Computed values

## CsPdIn (F-43m), at 1.5 GPa
DFT-LDA results
volume: 29.3 Å³ per atom

## AlB$_3$N$_4$ (Imm2), at p = 0.5 GPa
GFN1-xTB (tight binding) results
remark: doubtful: it relaxed to a cell whose proportions differ from the given one's by over 8%
volume: 11.1 Å³ per atom

## AuHO$_2$, two-dimensional crystal
DFT-LDA results
remark: doubtful
ionization potential: 6.20 eV

## Co8Ge5Si3 (R3), +2.25% shear strain between [0001] and [1-100]
GGA-PBE results
density of states within about 0.4 eV of the Fermi level: 0.469 states/eV per atom
energy relative to the unstrained cell: 1.589 meV/atom
shear stress: 1.895 GPa

## yttrium cobalt aluminum oxide (Y$_2$CoAlO$_6$) (Pmm2), at the lattice parameters of Bi$_2$CoAlO$_6$
rev-vdW-DF2 results
mean distance to the nearest neighbour: 1.928 Å
mean distance from the Y site to its 4 nearest neighbours: 2.253 Å

## InHgAsS$_3$ (Cc), (001) plane strained biaxially by +1.5%, remaining dimensions unchanged
GGA-PBE results
remark: doubtful
mean electron mass: 0.56 electron masses

## Mn$_2$SbPb (P$\bar{6}$m2), (0001) in-plane biaxial strain of +2%
GGA-PBE results
volume: 21.8 Å³ per atom

## intermetallic Pd$_2$Cu$_3$ (P4/mmm), strained +1.12% in shear between [110] and [001]
DFT-LDA results
remark: doubtful
density of states within about 0.2 eV of the Fermi level: 0.401 states/eV per atom